Computed values

Q: What does WC give for AuSbAs [No. 198] (P = 4 GPa)?
A: The density of states within about 0.4 eV of the Fermi energy is 0.380 states/eV per atom.

Q: What does SOGGA give for Sc3Ti5C8 (scandium titanium carbide) [No. 166] (at the lattice parameters of Sc3Ti5N8)?
A: The density of states within about 0.4 eV of the Fermi energy is 0.323 states/eV per atom.

Task: estimate the optPBE-vdW result for Cu6Hf2TaAs6 [P-31m] (+1.5% biaxial strain in the (11-20) plane).
Answer: density of states within about 0.4 eV of the Fermi energy 0.389 states/eV per atom, elastic strain energy 3.299 meV/atom and average in-plane stress (tensile positive) 2.151 GPa

Task: estimate the rev-vdW-DF2 result for Ag2InNiF8 [P2/m].
Answer: density of states within about 0.4 eV of the Fermi energy 0.511 states/eV per atom, spin polarisation of the electronic states near the Fermi level 8.62 % and largest local spin magnetic moment μ_spin 1.137 μB

Task: estimate the HSE03 result for the Ni-Au-In-Sn compound Ni3AuIn5Sn3 [No. 8].
Answer: density of states within about 0.4 eV of the Fermi energy 0.315 states/eV per atom

Task: estimate the MS-PBEl result for Cd3Zn3SeTe5 [No. 10].
Answer: density of states within about 0.4 eV of the Fermi energy 0.338 states/eV per atom

Task: estimate the r2SCAN result for ordered La3Ga0.75Al0.25 [No. 123].
Answer: density of states within about 0.4 eV of the Fermi energy 1.112 states/eV per atom

Q: What does r2SCAN give for ordered Hf0.5Ti0.5Rh3In2 [No. 38] (under biaxial strain of -1% in the (001) plane)?
A: The density of states within about 0.4 eV of the Fermi energy is 0.474 states/eV per atom, the elastic strain energy is 2.727 meV/atom and the average in-plane stress (tensile positive) is -2.532 GPa.